First-principles data

Task: estimate the rVV10 result for Ta5NbS4 (space group Cmmm).
Answer: ΔEf -0.7 eV/atom

Q: What does r²SCAN give for BiNi3 (space group Fmmm)?
A: The mean atomic volume is 14 Å³ per atom.

Task: estimate the MS2 result for Al2PtCa (space group R3m) (lattice parameters set to BaPtAl2 values).
Answer: theoretical bandgap 0.0 eV

Task: estimate the DD-RSH-CAM result for Na2KCsTe2 (space group P-3m1).
Answer: theoretical bandgap 3.4 eV

Q: What does LDA give for Zn2Y (space group Fd-3m)?
A: The mean atomic volume is 17 Å³ per atom.

Task: estimate the HSE06 result for Ga3Al2AsSb4 (space group Imm2).
Answer: ΔEf -0.3 eV/atom

Task: estimate the PET-OMat-S (machine-learned potential) result for K2TeBr4I2 (space group I4/m).
Answer: ΔEf -1.1 eV/atom

Q: What does HSE06 give for D022 titanium trialuminide?
A: The density of states N(E) averaged over approximately EF ± 0.2 eV is 0.329 states/eV per atom and the mean Fermi velocity ⟨vF⟩ is 6.202 10⁵ m/s.